Computed values

We ran r2SCAN0 on Al$_{2}$Ga$_{2}$PSb$_{3}$ (Amm2) (remark: doubtful: it includes the strain energy of another functional's geometry) and found that its energy of mixing from Ga4PSb3 and Al4PSb3 in the Amm2 structure is -0.308 meV/atom.